Calculated properties

| Formula | Space group | Method | Debye temperature from elastic constants [K] |
|---|---|---|---|
| ZnScS₂ | R-3m, rhombohedral | GGA-PBEsol | 428.9 |